Calculated properties

r²SCAN+rVV10 predicts that P63/mmc Al5C3N(0001) on P63/mmc MoSe2(0001) has a work of separation of 0.582 J/m², a shortest distance across of 2.82 Å and an interface dipole of -0.150 eV.
r²SCAN+rVV10 with HSE06 band edges predicts that a R-3m CdCN2(11-20)/P4mm BaTiO3(110) junction has a valence offset (film less substrate) of 1.20 eV and a conduction offset (film less substrate) of 1.52 eV.
r²SCAN+rVV10 predicts that Cmcm CrB(111) on an I-42d CuAlS2(101) substrate has a shortest distance across of 1.96 Å and an interface dipole of 0.339 eV.
r²SCAN+rVV10 predicts that Fm-3m Pd(111) on P3221 SiO2(10-10), fit 3 has a shortest distance across of 2.13 Å.
r²SCAN+rVV10 gives P42/mnm RuIn3(101) on F-43m GaAs(110) a work of separation of 1.39 J/m², a shortest distance across of 2.52 Å and an interface dipole of -0.505 eV.
r²SCAN+rVV10 gives Fm-3m Au(111) on a F-43m BeS(110) substrate a shortest distance across of 2.52 Å and an interface dipole of 0.501 eV.
r²SCAN+rVV10 gives P-3m1 La2O2Se(0001) on a F-43m GaAs(111)B substrate a work of separation of 0.934 J/m², a shortest distance across of 1.83 Å and an interface dipole of -1.03 eV.
r2SCAN gives a (213)-oriented surface of FeCu3S4 in I-42m, No. 121 a surface energy of 0.62 J/m2.
a dielectric-dependent hybrid+SOC predicts that β-AlInxGa1−xO3 (x = 0.5)/β-AlGaO3 grown on β-Ga2O3(−201) (remark: this method failed a lab check: barrier for holes) has a hole barrier from the first layer into the second of 0.406 eV.
r²SCAN+rVV10 with HSE06 band edges predicts that a P2/c YTaO4(001)/Pca21 Bi2MoO6(120) junction has a valence offset (film less substrate) of -0.505 eV and a conduction offset (film less substrate) of 2.08 eV.
r²SCAN+rVV10 gives R-3m CsICl2(10-11) on P-4m2 HgCdTe2(112) [zincblende (110)] a work of separation of 0.476 J/m², a shortest distance across of 2.49 Å and an interface dipole of 0.930 eV.
r²SCAN+rVV10 gives R-3m B6As(01-12) on a Pm-3m SrTiO3(110) substrate a work of separation of 2.56 J/m², a shortest distance across of 1.43 Å and an interface dipole of 1.21 eV.
r²SCAN+rVV10 predicts that P-6m2 WC(11-20) on a Pnma SrCO3(100) substrate has a shortest distance across of 2.09 Å and an interface dipole of 1.73 eV.
r²SCAN with hybrid band edges predicts that a Ca0.5La0.5O0.76N0.33 gate dielectric on 4H-SiC (remark: a learned potential made the glass) has a hole barrier of 0.541 eV.
HSE06 with r²SCAN's spin-orbit shift predicts that SnS on PtTeSe has a calculated lower sheet's gap of 1.13 eV and a calculated upper sheet's gap of 2.13 eV.
r²SCAN+rVV10 gives Fm-3m LiH(100) on a F-43m InP(110) substrate a work of separation of 0.510 J/m², a shortest distance across of 1.93 Å and an interface dipole of -1.88 eV.
r²SCAN+rVV10 with HSE06 band edges gives a F-43m InSb(110)/Fd-3m Si(110) junction a valence offset (film less substrate) of 0.121 eV and a conduction offset (film less substrate) of -0.906 eV. Experimentally, the interface of Si with InSb has a valence band offset of 0 eV (in size, (110) face, amorphous Si overlayer, photoemission) and a conduction band offset of 0.94 eV (Si's edge is the higher, (110) face, amorphous Si on InSb(110), photoemission).
r²SCAN+rVV10 gives manganese mononitride in F-43m, No. 216 a shear modulus of 38 GPa and a Young's modulus of 105 GPa.
r²SCAN+rVV10 with HSE06 band edges gives a Pmc21 InGaN2(100) [wurtzite (11-20)]/Pm-3m CsBr(110) junction a valence offset (film less substrate) of 1.44 eV and a conduction offset (film less substrate) of -2.54 eV.
r²SCAN+rVV10 predicts that Pm-3m RbCaF3(100) on a P63/mmc GaSe(0001) substrate has a work of separation of 0.253 J/m², a shortest distance across of 3.14 Å and an interface dipole of -0.207 eV.
r²SCAN+rVV10 gives F-43m GaAs(110) on a Pm-3m TlCl(110) substrate, coincidence cell 2 a work of separation of 0.391 J/m², a shortest distance across of 2.37 Å and an interface dipole of 1.08 eV.
a dielectric-dependent hybrid+SOC predicts that SrxCa1−xSnO3 (x = 0.5)/BaTiO3 grown on BaTiO3(001) (remark: this method failed a lab check: barrier for electrons) has an electron barrier from the first layer into the second of -0.461 eV.
r²SCAN+rVV10 gives single-layer PtSe2 supported on As(01-12) a unrelaxed work of separation of 0.362 J/m², a spacing of 3.25 Å, a work function of the contact of 4.59 eV and a change of vacuum level on adding the sheet of 0.0643 eV.
r²SCAN+rVV10 with HSE06 band edges gives P4/nmm NdOCl(001) on Pa-3 MgSe2(100) (remark: 4f levels left out) a valence offset (film less substrate) of -2.07 eV and a conduction offset (film less substrate) of 1.21 eV.